First-principles data

Crystal & Space group & Theory & R2SCAN gap with the coupling [eV] \\
\hline
Li1 Na3 O8 Pb3 & R$\bar{3}$m & r²SCAN + spin-orbit coupling & 1.27 \\
Nb3 O24 P6 Sb1 & R3 & r²SCAN + spin-orbit coupling & 1.97 \\